At the DFT (PBE) level, Ga2AlAs3 (I-4m2) (+1% biaxial strain in the (001) plane) shows a lattice constant a of 4.107 Å, a lattice constant c of 17.03 Å, a density of 4.522 g/cm³, a mean distance to the nearest neighbour of 2.494 Å, a shortest distance from As to its first shell of neighbours of 2.489 Å and a longest distance from As to its first shell of neighbours of 2.502 Å.
According to PBE+D3(BJ), SbTaP2I2 (P-6m2) has a lattice constant a of 3.822 Å, a lattice constant c of 12.57 Å, a density of 6.457 g/cm³, a mean distance to the nearest neighbour of 2.771 Å, a shortest distance from Ta to its first shell of neighbours of 2.491 Å and a longest distance from Ta to its first shell of neighbours of 2.491 Å.